Simulation summary

| compound | symmetry | method | incompressibility [GPa] |
|---|---|---|---|
| HfZr₂Pd₄Ge₂Si₂ | Immm | r²SCAN | 169 |
| Eu₂ZnH₆ | P3̄m1 | MACE-MPA-0 (machine-learned potential) | 54 |
| HgAl₂Te₄ | P4̄2m | PET-OMAD-S (machine-learned potential) | 32 |
| TaZnAl2 | I4/mmm | vdW-DF3-opt2 | 135 |